DFT results

Q: What does r2SCAN give for Fe2Co5 (C2/m)?
A: The shear modulus G is 112 GPa and the elastic modulus (E) is 284 GPa.

Task: estimate the r2SCAN result for Gd2MgIr2 (Immm).
Answer: vF (rms) 4.38 10⁵ m/s, plasma energy along the a direction 3.87 eV, intraband plasma frequency for b-axis polarisation 3.53 eV and plasma frequency for light polarized along c 2.84 eV

Q: What does r2SCAN+rVV10 give for Cu2Ge3O8 (C2/m, No. 12)?
A: The site magnetic moment (max.) is 0.70 Bohr magnetons, the magnetisation μ0M is 0.00 T and the energy advantage of parallel spin alignment over the best alternative arrangement is -5 meV per magnetic atom.

Task: estimate the r2SCAN+rVV10 result for InMoO4 (P2/c, No. 13).
Answer: D_calc 6.48 g/cc, energy relative to competing phases 24 meV atom⁻¹ and atomization energy per atom 5.35 eV/atom

Task: estimate the r2SCAN result for the (010) surface of AgIn2AsSe2 (Cc).
Answer: surface energy γ 0.5 J/m²

Q: What does r2SCAN give for V3Mn2Ru (P4/mmm, No. 123)?
A: The net spin moment is 0.0 μ_B/atom.

Q: What does G0W0@r2SCAN give for cassiterite (SnO2)?
A: The bandgap calculated with G0W0 is 2.95 eV.
When it is measured, the band gap is 3.5 eV (rutile).

Task: estimate the r2SCAN result for a (100) slab of TaPt3 (P21/m, No. 11) (slab: large).
Answer: adsorption energy E_ads of O at the r2SCAN level -0.58 eV